Calculated properties

Y$_3$AlP$_4$ in Pm$\bar{3}$m, #221 / DFT (PBEsol) / bulk elastic modulus: 88 GPa
BaGeMoO6 in P312 / PET-MAD-S 1.6 (machine-learned potential) / lowest q = 0 optical phonon frequency ν$_{opt}$ (minus sign if imaginary): 34.89 1/cm
Au$_4$Si$_3$ in R$\bar{3}$m, #166 / MACE-MPA-0 (machine-learned potential) (remark: doubtful: it includes the strain energy of another functional's geometry) / E$_{form}$: 0.1 eV/atom
MgCdSeTe in Pmm2, #25 / PBE0 / theoretical band gap E$_g$: 2.7 eV